Computed values

Ga-doped Si₃Ge (P-4m2, 1.5×10²¹ cm⁻³, 12.5% of Ge sites substituted), ordered alloy, periodically repeated neutral dopants, lattice constants fixed at the undoped r2SCAN values, no SOC / LAK on r2SCAN geometries (remark: not checked against measurements) / impurity scattering potential for holes (rms matrix element times cell volume) at q = 0.81 Å⁻¹ and 0.34 eV from the valence band edge 95 eV Å³